Simulation summary

DD-PBE0 on HSE06 geometries predicts that the As vacancy in gallium(III) arsenide (charge 0, spin 1/2, about Cs symmetry, nucleus: As with 4 Ga at 2.44 to 2.48 Å, 2.48 Å from the atom with the most spin, mean of 2 alike) (remark: this charge is never the stable one; the sign means little, as η is near 1) has a quadrupole coupling eQVzz/h of ⁷⁵As of 23.2 MHz.
DD-PBE0 on HSE06 geometries gives As on the Si site in β-silicon nitride (charge -2, spin 1/2, about C1 symmetry, nucleus: As with 2 N at 1.88 to 1.91 Å, part of the defect and with the most spin) (remark: this charge is never the stable one; the sign means little, as η is near 1) a quadrupole coupling eQVzz/h of ⁷⁵As of 176 MHz.
PBEsol on HSE06 geometries gives As on the O site in m-zirconium dioxide (charge 0, spin 1/2, on the O site with 3 Zr at a mean 2.09 Å, about C1 symmetry, nucleus: As with 4 Zr at 2.49 to 2.83 Å and 3 O at 2.60 to 2.81 Å, part of the defect and with the most spin) (remark: this charge is never the stable one) a quadrupole coupling eQVzz/h of ⁷⁵As of 244 MHz and a net spin on the atom (in its Voronoi cell) of 0.503 electrons.
r²SCAN on HSE06 geometries gives As on C's site next to a vacancy of C in C in Fd-3m (charge +1, spin 1, about D3d symmetry, nucleus: As with 6 C at 2.02 Å, part of the defect, 2.02 Å from the atom with the most spin) a quadrupole coupling eQVzz/h of ⁷⁵As of 56.5 MHz and a net spin on the atom (in its Voronoi cell) of -0.022 electrons.
PBEsol on HSE06 geometries predicts that the complex formed by As on the Si site and C on the O site in α-quartz silicon dioxide in P3221, no. 154 (charge 0, spin 1/2, about C1 symmetry, nucleus: As with 2 O at 1.79 to 1.80 Å and 1 C at 1.89 Å, part of the defect, 1.89 Å from the atom with the most spin) has a quadrupole coupling eQVzz/h of ⁷⁵As of -277 MHz and a net spin on the atom (in its Voronoi cell) of 0.029 electrons.
DD-PBE0 on HSE06 geometries predicts that an interstitial As atom in silicon (charge 0, spin 1/2, about Cs symmetry, nucleus: As with 3 Si at 2.27 to 2.71 Å, part of the defect and with the most spin) has a quadrupole coupling eQVzz/h of ⁷⁵As of 114 MHz and a net spin on the atom (in its Voronoi cell) of 0.378 electrons.
r²SCAN on HSE06 geometries predicts that As on N's site next to a vacancy of Ga in wurtzite GaN in P63mc (charge -2, spin 1/2, about Cs symmetry, nucleus: As with 3 Ga at 2.36 to 2.37 Å, part of the defect and with the most spin) has a quadrupole coupling eQVzz/h of ⁷⁵As of 152 MHz and a net spin on the atom (in its Voronoi cell) of 0.324 electrons.
DD-PBE0 on HSE06 geometries predicts that As on the Al site in α-aluminum oxide (charge -1, spin 1/2, about C3 symmetry, nucleus: As with 3 O at 1.98 Å, part of the defect and with the most spin) has a quadrupole coupling eQVzz/h of ⁷⁵As of -392 MHz and a net spin on the atom (in its Voronoi cell) of 0.655 electrons.
HSE06 gives the complex formed by As on the Si site and O on the C site in 4H-silicon carbide in P63mc, no. 186 (4H polytype, charge +2, spin 1/2, on the hexagonal site of C and the quasi-cubic site of Si, about Cs symmetry, nucleus: As with 3 C at 1.90 Å, part of the defect and with the most spin) a quadrupole coupling eQVzz/h of ⁷⁵As of 5.01 MHz, a field-gradient asymmetry η of 0.74, a net spin on the atom (in its Voronoi cell) of 0.465 electrons, a net s spin on the atom (in its PAW sphere) of 0.048 electrons, a net p spin on the atom (in its PAW sphere) of 0.279 electrons and a net d spin on the atom (in its PAW sphere) of 0.001 electrons.
DD-PBE0 on HSE06 geometries predicts that As on O's site in monoclinic HfO2 in P21/c (charge 0, spin 1/2, on the O site with 3 Hf at a mean 2.08 Å, about C1 symmetry, nucleus: As with 4 Hf at 2.46 to 2.79 Å and 3 O at 2.59 to 2.79 Å, part of the defect and with the most spin) (remark: this charge is never the stable one) has a quadrupole coupling eQVzz/h of ⁷⁵As of 270 MHz and a net spin on the atom (in its Voronoi cell) of 0.567 electrons.
HSE06 gives As on the Al site in aluminum nitride (charge +1, spin 1/2, about Cs symmetry, nucleus: As with 4 N at 1.92 to 2.04 Å, part of the defect, 2.04 Å from the atom with the most spin) (remark: this charge is never the stable one; the sign means little, as η is near 1) a quadrupole coupling eQVzz/h of ⁷⁵As of -13.4 MHz and a field-gradient asymmetry η of 0.91.